DFT-PBEsol gives a single Fe adatom on Rh(111) (remark: the same calculation in r2SCAN+rVV10 missed its lab check on metal adatoms) an adsorption energy relative to the free atom (negative = bound) of -4.691 eV. r2SCAN+rVV10 predicts that a single Au adatom on Ag(100) (remark: this method missed its lab check on metal adatoms) has an adsorption energy relative to the free atom (negative = bound) of -3.392 eV. r2SCAN+rVV10 predicts that an individual B atom on the (100) surface of Ir (remark: not checked against measurements) has an adsorption energy relative to the free atom (negative = bound) of -7.931 eV. DFT-PBEsol predicts that a single W adatom on Cu(100) with Ge in a quarter of its top layer (remark: the same calculation in r2SCAN+rVV10 missed its lab check on metal adatoms; the adatom is metastable, as it's lower once it enters or rearranges the surface; functionals disagree on its spin; the added element's arrangement is assumed) has an adsorption energy relative to the free atom (negative = bound) of -4.030 eV. rev-vdW-DF2 predicts that an isolated silver adatom supported on monolayer hexagonal BN (remark: the same calculation in r2SCAN+rVV10 missed its lab check on metal adatoms) has an adsorption energy relative to the free atom (negative = bound) of -0.192 eV. DFT-PBEsol predicts that an individual Ti atom on the (211) surface of W (remark: the same calculation in r2SCAN+rVV10 missed its lab check on metal adatoms) has an adsorption energy relative to the free atom (negative = bound) of -6.495 eV. RPBE predicts that an isolated Ti adatom on Mo(110) under 1.5% biaxial compressive strain (remark: the same calculation in r2SCAN+rVV10 missed its lab check on metal adatoms) has an adsorption energy relative to the free atom (negative = bound) of -4.666 eV. RPBE gives an individual Ni atom on the (110) surface of Nb (remark: the same calculation in r2SCAN+rVV10 missed its lab check on metal adatoms) an adsorption energy relative to the free atom (negative = bound) of -4.142 eV. r2SCAN+rVV10 gives an individual Bi atom on the (111) surface of Pd (remark: this method missed its lab check on metal adatoms; the slab's magnetism may be an artefact) an adsorption energy relative to the free atom (negative = bound) of -4.287 eV. r2SCAN+rVV10 gives Ir adatom on monolayer WSe2, biaxial tensile strain ε = 3%, single-adatom limit (remark: this method missed its lab check on metal adatoms) an adsorption energy relative to the free atom (negative = bound) of -2.762 eV. RPBE gives a single Sn adatom on Ti(0001) (remark: the same calculation in r2SCAN+rVV10 missed its lab check on metal adatoms) an adsorption energy relative to the free atom (negative = bound) of -3.775 eV. r2SCAN+rVV10 gives the Na monomer on monolayer MoS2 (remark: this method missed its lab check on metal adatoms; may depend on the cell and k-mesh) an adsorption energy relative to the free atom (negative = bound) of -1.397 eV.